Simulation summary

1. tetragonal Bi1 Fe1 O4 (space group I41md), temperature: 300, mass of: Bi, mass: 55.8: Boltzmann equation in r2SCAN+U, with Bi's mass set to 55.8 (remark: without scattering by spins) κph along b (300 K, Peierls–Boltzmann equation, r²SCAN+U, mass substitution on one element) 12.29 W/(m·K), κL along c at 300 K (r2SCAN+U BTE, modified mass for one element) 16.41 W/(m·K)
2. MgCd2Se3 (space group Imm2): DFT (r2SCAN) r2SCAN high-frequency relative permittivity 5.53
3. monoclinic Ba3 P14 (space group P21/c): perturbation theory (r2SCAN) optical dielectric constant (AMSET input) 6.7
4. tetragonal Al5 Mn4 Ru1 (space group P4/m): DFT (r2SCAN) magnetic moment per atom 0.00 Bohr magnetons per atom